- Ca single atom + V_S(top) + V_S(bottom), nearest pair, in free-standing 1T-SnS2 monolayer, where it lands: r2SCAN+rVV10 Ca Bader charge 1.52 e, Hirshfeld spin population of Ca, N↑ − N↓ 0.00 Bohr magnetons, total spin magnetic moment 0.0 Bohr magnetons, d_min(Ca–S) 2.60 Å
- cubic WN (Pm-3m, no. 221), Ca diffusing interstitially: r²SCAN q_Bader(Ca) at the transition state 1.20 e, μ(Ca) at the transition state 0.01 Bohr magnetons, transition-state relaxation volume 17.3 Å3, closest Ca-N contact in the saddle-point configuration 2.16 Å
- single Ca adatom on a free-standing pristine 1H-MoSe2 monolayer, where it lands: r2SCAN+rVV10 Ca Bader charge 1.11 e, d_min(Ca–Se) 2.85 Å
- AlN, Ca at the Al position complexed with Ge at the Al position, charge 0, atom: Ca with 4 N at 2.18 to 2.24 Å, part of the defect: r²SCAN Ca Bader charge q (ground state) 1.40 e